Simulation summary

## isolated slab with 8 metal-atom layers built from bulk P21/c HfO$_2$ in the (011) orientation, with 1 × (O replaced by NH) on each face per 37 Å² cell
r2SCAN+rVV10 results
remark: not checked against measurements
mean effective coordination number CN_eff for cation plane 1 from the top surface and its counterpart from the bottom surface: 5.3
mean effective coordination number CN_eff for cation plane 2 from the top surface and its counterpart from the bottom surface: 6.2
mean effective coordination number CN_eff for cation plane 3 from the top surface and its counterpart from the bottom surface: 6.8
mean effective coordination number CN_eff for cation plane 4 from the top surface and its counterpart from the bottom surface: 6.8

## t-ZrO$_2$ (100) slab in vacuum (P42/nmc, 8 cation layers), indexed on a 3.6 × 3.6 × 5.2 Å cell, bare
r2SCAN+rVV10 results
remark: not checked against measurements; the film left that phase as it relaxed, and what it became depends on the search
mean effective coordination number CN_eff for cation plane 1 from the top surface and its counterpart from the bottom surface: 5.6
mean effective coordination number CN_eff for cation plane 2 from the top surface and its counterpart from the bottom surface: 6.5
mean effective coordination number CN_eff for cation plane 3 from the top surface and its counterpart from the bottom surface: 6.3
mean effective coordination number CN_eff for cation plane 4 from the top surface and its counterpart from the bottom surface: 6.4